| formula | system | theory | remark | result |
|---|---|---|---|---|
| a bilayer of WSSe (Se-W-S from the bottom) on WSSe (S-W-Se from the bottom) midway between AbA BcB and AbA CaC stacking | sites lettered from the bottom, anions in capitals | DFT-LDA | not checked against measurements | ΔE_tot w.r.t. AbA BcB stacking 16.08 meV per unit cell; distance from the top atomic plane of the lower layer to the bottom atomic plane of the upper layer 3.274 angstrom |
| bilayer of WSSe (S-W-Se from the bottom) on MoSSe (S-Mo-Se from the bottom) midway between AbA BcB and AbA CaC stacking | anion positions in capital letters, lowest plane first, strained to remove the lattice mismatch | HSE06-D3(BJ) on r²SCAN+rVV10 geometries | not checked against measurements; sensitive to the layer spacing, which this method didn't relax | ΔE_tot w.r.t. AbA BcB stacking 31.21 meV per unit cell |
| bilayer of H-WSTe (Te-W-S from the bottom) on MoSe2 with its upper layer shifted 7/12 of the cell's long diagonal from AbA AbA stacking | sites lettered from the bottom, anions in capitals, strained to a common lattice, AbA BcB is at 1/3 | r²SCAN+rVV10 | not checked against measurements | ΔE_tot w.r.t. AbA BcB stacking 1.27 meV per unit cell; distance from the top atomic plane of the lower layer to the bottom atomic plane of the upper layer 3.514 angstrom; potential step (top vacuum minus bottom vacuum) -1304.3 mV |
| WS2 bilayer in the fully eclipsed AA configuration (AbA AbA) | -4% equibiaxial strain, bottom-up stacking notation, uppercase anions | r²SCAN+rVV10 | not checked against measurements | ΔE_tot w.r.t. AbA BcB stacking 57.47 meV per unit cell; distance from the top atomic plane of the lower layer to the bottom atomic plane of the upper layer 3.706 angstrom |